Computed values

cubic gallium arsenide, defect pair of substitutional magnesium on the gallium site and hydrogen in an interstitial position, net spin 1 μB at charge -1 and 0 μB at charge -2, in a metastable form at charge -1 by HSE06 (remark: one charge is never the lowest (negative U); the pair isn't bound at some charges; depends on the cell's size; such values missed their lab check) => effective phonon energy (charge -1, along the -1/-2 configuration coordinate) 10 meV, relaxation energy (charge -2, from the geometry of charge -1) 0.15 eV, Huang Rhys factor (charge -2, from the geometry of charge -1) 10, effective phonon energy (charge -2, along the -1/-2 configuration coordinate) 14 meV, emission width at 0 K (electron capture at charge -1) 0.13 eV
the reaction SiHI2* → SiI2* + H* on Ru/Si-terminated CsCl-type RuSi(110) precovered with 14.4 F per nm², 0.97 nm² cell by optB88-vdW//rev-vdW-DF2 (remark: the same calculation in rev-vdW-DF2 missed its lab check on clean surfaces' barriers; the surface itself rearranges; the layer rearranges into a lower form than its reference; an adsorbed state may be short-lived; the layer has a lower arrangement that the search missed; the search may have missed a lower arrangement of the layer; may include a further rebuilding of the surface; the layer is metastable; only an estimate, as no saddle converged) => reverse activation barrier from the separately adsorbed products 1.07 eV
1T-hafnium disulfide, substitutional titanium on the hafnium site by r²SCAN+rVV10 with HSE06 band edges (remark: such peaks were too low in GaN; this method missed its lab check on levels) => emission peak if radiative (hole capture at charge -1) 1.21 eV
wurtzite AlN (space group P63mc), Ga on Al's site next to a vacancy of N, net spin 0 μB at charge -1 and 1 μB at charge -2, in a metastable form at charge -1 by HISS (remark: a lower electronic state was found; the carrier changes its orbital on the way; such barriers missed their lab check, and real ones can be far lower) => Marcus capture barrier (electron capture at charge -1) 0.00 eV
AlMe2(OiPr) adsorbed on bare monoclinic HfO2(001), coverage 0.95 per nm², intact by r²SCAN+rVV10 (remark: the surface is metastable, as it has a lower form; at best metastable, as a reacted form is lower in r2SCAN+rVV10; a bond of the surface opens) => shortest bond from adsorbate O to surface Hf 2.08 Å, shortest bond from adsorbate Al to surface O 1.79 Å, largest change in Al-O bond length on adsorption 0.198 Å, largest change in C-O bond length on adsorption 0.077 Å, largest change in Al-C bond length on adsorption 0.043 Å
amorphous indium zinc oxide with an atomic In:Zn ratio of 1:2, O atom (bonded to 2 In and 2 Zn; 3.24 Å from the defect) at an O vacancy holding two H (charge 0; as two H on metals; the missing O was bonded to 2 In and 2 Zn; nearest metals Zn at 1.9 Å, In at 2.4 Å, Zn at 2.6 Å, In at 2.8 Å and Zn at 3.0 Å) by r2SCAN (remark: such values missed their lab check; a learned potential made the glass) => quadrupole coupling C_Q of ¹⁷O 1.93 MHz, field-gradient asymmetry η 0.30
amorphous In-Ga-Zn-O (In:Ga:Zn = 2:1:3), Ga atom (bonded to 4 O; 3.14 Å from the defect) at an O vacancy holding one H (charge -1; as H on metal; the missing O was bonded to 2 In and 1 Ga; nearest metals Ga at 2.0 Å, In at 2.4 Å, In at 2.4 Å, Zn at 3.1 Å and Ga at 3.1 Å) by HSE06 on r²SCAN geometries (remark: such values missed their lab check; a learned potential made the glass; it may ionize in a larger cell; metals trap two of the electrons, and in HSE06 such forms are almost never as stable as charge +1; includes a lasting rearrangement of the glass) => quadrupole coupling C_Q of ⁷¹Ga 27.6 MHz
otherwise Cl-terminated Si(001)-(2×1), reaction GeH3SiH3(g) → GeH2SiH3* + H* (dissociative adsorption) at the two atoms of one dimer (bare Si and bare Si), 2.36 nm² cell by HSE06-D3(BJ)//r²SCAN+rVV10 (remark: not checked against measurements) => adsorption energy before reaction (negative if bound) -0.95 eV, reaction energy (from the separated reactants to the product) -2.73 eV